Simulation summary

Q: What does PBEsol on r2SCAN+rVV10 geometries give for a slab model of the monoclinic Hf0.5Zr0.5O2 (-111) surface (P21/c, free-standing, 6 cation layers) (Hf and Zr in alternate planes, with 2 H2O taken up on each face, doped with 2 Y for Hf and 1 O vacancy per 44 Å² cell, dopants in the second cation layer at the face with the higher vacuum level before doping) (remark: not checked against measurements)?
A: The solution energy relative to bixbyite Y2O3 and monoclinic HfO2 is 0.503 eV per Y.